compound; symmetry; system; theory; remark; result
BaFe4O7; P63/m; +1.5% uniaxial strain along [1-100]; DFT-PBEsol; "not the ground state; doubtful"; "strain energy per atom 1.009 meV/atom; uniaxial stress (tension positive) 1.772 GPa"
cubic FeRuBa2O6; Fm-3m, no. 225; uniaxial [111] strain of +1.5%; DFT-r2SCAN; -; "largest atomic spin magnetic moment 4.036 μ_B; strain energy per atom 2.090 meV/atom; uniaxial stress (tension positive) 3.713 GPa"
monoclinic InZn2Au8; C2/m, no. 12; -; DFT-r2SCAN; doubtful: the k-mesh, or the interpolation on it, may be too coarse; "a 14.78 Å; unit-cell parameter b 4.056 Å; lattice parameter c 6.684 Å"
La4PTe3; Cmmm; -; MN15-L; -; DOS near EF (about ±0.2 eV) 0.467 states/eV per atom
hexagonal InTi4O3; P63/mmc, no. 194; -; DFT-r2SCAN; -; "DOS near EF (about ±0.4 eV) 0.554 states/eV per atom; GH 86.29 GPa; VRH Young's modulus 223.0 GPa; elastic modulus C11 270.2 GPa; elastic modulus C12 124.1 GPa; elastic modulus C13 136.4 GPa"
trigonal NiLaO6I; P312, no. 149; -; DFT-HSE06; -; average volume per atom 13.4 Å³/atom
tetragonal IrRbCsCl4Br2; I-4m2, no. 119; +3.6% (001) biaxial strain, out-of-plane dimension fixed; DFT-PBEsol; -; "spin polarisation in the vicinity of the Fermi level -70.66 %; largest atomic spin magnetic moment 0.535 μ_B; strain energy per atom 6.234 meV/atom; ⟨σ∥⟩ (tension positive) 0.835 GPa"
orthorhombic Cd2BeTe3; Cmc21, no. 36; lattice parameters set to BeHg2Te3 values; DFT-HSE06; -; "calculated Eg^dir 2.229 eV; median energy of optical excitations 5.159 eV"
cubic Ga3Pu; Pm-3m, no. 221; -; DFT (LDA); -; "DOS near EF (about ±0.4 eV) 1.070 states/eV per atom; GH 65.64 GPa; VRH Young's modulus 160.5 GPa; largest atomic spin magnetic moment 4.735 μ_B; νH 0.223; longitudinal acoustic velocity (polycrystalline average) 4.175 km/s"
monoclinic Al4GaInSe6; Cm, no. 8; under +3.38% shear between [010] and [001]; r2SCAN+D3(BJ); doubtful; average electron effective mass 0.52 m_0
MnPtSi2; P21; -; DFT-PBEsol; -; average volume per atom 12.9 Å³/atom
tetragonal PdFeCo2; P4/nmm, no. 129; -; PBEsol+DMFT; -; "largest lasting magnetic moment of any d shell in the paramagnetic regime 2.284 μ_B; highest instantaneous on-site magnetic moment of the d electrons 2.609 μ_B"
orthorhombic CdLaCsSe3; Cmcm, no. 63; lattice parameters set to CsLaCdTe3 values; DFT-PBEsol; -; calculated VBM–CBM gap 1.88 eV
cubic HgCa3O; Pm-3m, no. 221; lattice parameters set to Ca3ZnO values; DFT-HSE06; -; "DOS near EF (about ±0.2 eV) 0.423 states/eV per atom; elastic modulus C44 49.93 GPa"
rhombohedral B7As3Sb4; R3, no. 146; -; SOGGA11; doubtful: it includes the strain energy of another functional's geometry; ΔHf 0.23 eV atom⁻¹
orthorhombic Cd3MgSe3Te; Pmm2, no. 25; biaxially strained by +0.5% in the (001) plane; DFT-PBEsol; -; "DOS near EF (about ±0.2 eV) 0.215 states/eV per atom; strain energy per atom 0.314 meV/atom; ⟨σ∥⟩ (tension positive) 0.553 GPa"